Calculated properties

Y2Sc3AlN6 [C2], Vac_N⁰ defect (site 1 of 3), pure-element reservoirs, 48-atom supercell by PBEsol => E_form 2.97 eV
Ba2HgAsBi [Cc], Vac_As⁰ defect, pure-element reservoirs, 30-atom supercell by HSE06 (remark: doubtful: it includes the strain energy of another functional's geometry) => E_form 1.68 eV
InGa2Al5N8 [Pmm2], neutral Al vacancy (site 3 of 4), 32-atom cell, from the pure elements by LDA (remark: doubtful: it includes the strain energy of another functional's geometry) => E_form 6.99 eV
InGa4AlSb6 [P2], Vac_Sb⁰ defect (next to 1 Al, 2 Ga and 1 In), pure-element reservoirs, 24-atom supercell by PBEsol (remark: doubtful: the k-mesh, or the interpolation on it, may be too coarse) => E_form 2.21 eV
BaLaAuTe3 [Cmcm], Vac_La⁰ defect, pure-element reservoirs, 36-atom supercell by r2SCAN+D3(BJ)-ATM (remark: doubtful: it includes the strain energy of another functional's geometry) => E_form 6.92 eV
TaWSSe3 [P-6m2], Vac_Se⁰ defect (site 2 of 3), pure-element reservoirs, 36-atom supercell by r2SCAN+rVV10 => E_form 2.48 eV
W3VS4Se4 [P3m1], Se_S⁰ defect (site 3 of 4), pure-element reservoirs, 36-atom supercell by HSE06+D3(BJ) (remark: doubtful: it includes the strain energy of another functional's geometry) => E_form 0.43 eV
InGa3P2As2 [R3m], Ga_P⁰ defect (site 3 of 4), pure-element reservoirs, 48-atom supercell by BLYP (remark: doubtful: it includes the strain energy of another functional's geometry) => E_form 2.25 eV
MgZnGa4O8 [R3m], Vac_O⁰ defect (next to 3 Ga and 1 Mg), pure-element reservoirs, 28-atom supercell by HSE06 => E_form 4.97 eV
NiAl12 [Im-3], Al_Ni⁰ defect, nickel-rich, 52 atoms/cell by BEEF-vdW => E_form 1.63 eV
Au5Ag [P4/mmm], C_i⁰ defect, silver-rich, 24 atoms/cell by HSE06 (remark: doubtful: it includes the strain energy of another functional's geometry) => E_form 4.78 eV
SrAsH [R3m], neutral H vacancy, 48-atom cell, from the pure elements by MACE-MPA-0 (machine-learned potential) => E_form 0.42 eV
MnPd14Au [P4/mmm], Au_Pd⁰ defect (site 3 of 5), pure-element reservoirs, 32-atom supercell by MACE-MPA-0 (machine-learned potential) => E_form -0.15 eV
TaMoS3Te [Pm], neutral Ta vacancy (4-fold site), 24-atom cell, from the pure elements by SevenNet-l3i5 (machine-learned potential) (remark: doubtful: it includes the strain energy of another functional's geometry) => E_form 3.45 eV
Sc5Sn2Sb [I4/mcm], Vac_Sc⁰ defect (14-fold site), pure-element reservoirs, 32-atom supercell by PET-OMAD-S (machine-learned potential) => E_form 1.87 eV
LaRhC2 [P41], neutral La vacancy, 32-atom cell, from the pure elements by PBEsol => E_form 5.45 eV
YbBi2O4I [P4/mmm], neutral Bi vacancy, 32-atom cell, from the pure elements by LAK (remark: doubtful: it includes the strain energy of another functional's geometry) => E_form 7.97 eV
HfZr4C5 [I4/mmm], Zr_Hf⁰ defect, pure-element reservoirs, 50-atom supercell by SOGGA (remark: doubtful: it includes the strain energy of another functional's geometry) => E_form 0.18 eV
BaAg2AlSe4 [I222], Ag_Al⁰ defect, pure-element reservoirs, 32-atom supercell by SevenNet-l3i5 (machine-learned potential) => E_form 3.55 eV
In4Sn5 [I4/mmm], Vac_Sn⁰ defect (next to 6 In and 6 Sn), indium-rich, 27 atoms/cell by BEEF-vdW (remark: doubtful: it includes the strain energy of another functional's geometry) => E_form 0.20 eV
Ag3In5Sn [Cm], Vac_In⁰ defect (site 2 of 5), pure-element reservoirs, 27-atom supercell by PBEsol => E_form 0.59 eV
TiCoPtAl [I-4m2], Ti_Al⁰ defect, pure-element reservoirs, 32-atom supercell by PBEsol => E_form 0.90 eV
Ga8As7Sb [Pm], Vac_As⁰ defect (site 4 of 7), pure-element reservoirs, 32-atom supercell by PBEsol => E_form 2.80 eV
Ga6P2AsSb3 [P3m1], Sb_P⁰ defect (site 1 of 2), pure-element reservoirs, 36-atom supercell by LDA (remark: doubtful: it includes the strain energy of another functional's geometry) => E_form 0.18 eV
Ti5Mo [P-1], Vac_Mo⁰ defect, molybdenum-rich, 36 atoms/cell by r2SCAN+SOC (remark: doubtful: it includes the strain energy of another functional's geometry) => E_form 2.51 eV
CsNa2CuO2 [I4/mmm], neutral Cs vacancy, 30-atom cell, from the pure elements by MACE-MPA-0+D3(BJ) (machine-learned potential) => E_form 1.17 eV
Ti3Pt5 [P4/mmm], Vac_Pt⁰ defect (next to 5 Pt and 5 Ti), platinum-rich, 32 atoms/cell by PBEsol => E_form 1.97 eV
La2Y2Sn2O [I4/mmm], Sn_Y⁰ defect, pure-element reservoirs, 35-atom supercell by r²SCAN => E_form 2.17 eV
Pd3CuZn2 [P4/mmm], Vac_Cu⁰ defect, pure-element reservoirs, 24-atom supercell by PBEsol => E_form 1.05 eV
WMo3N2 [P-4m2], Vac_N⁰ defect (next to 2 Mo and 4 W), pure-element reservoirs, 24-atom supercell by r2SCAN+SOC (remark: doubtful: it includes the strain energy of another functional's geometry) => E_form 0.48 eV
Y2RhPt5 [Pbam], neutral Rh vacancy, 32-atom cell, from the pure elements by PET-MAD-S 1.6 (machine-learned potential) => E_form 0.92 eV
In2Ga2PSb3 [P3m1], neutral In-on-Sb antisite (site 3 of 3), 32-atom cell, from the pure elements by OFR2 (remark: doubtful: it includes the strain energy of another functional's geometry) => E_form 1.07 eV